Calculated properties

the reaction HF* → F* + H* on Ru(0001) precovered with 9.8 O per nm², 1.02 nm² cell / rev-vdW-DF2 (remark: not checked against measurements) / Δ_rE for separately adsorbed species: 0.21 eV
BH₂OH* → BHOH* + H* on Mo(111) / RPBE//rev-vdW-DF2 (remark: not checked against measurements) / Δ_rE for separately adsorbed species: -0.26 eV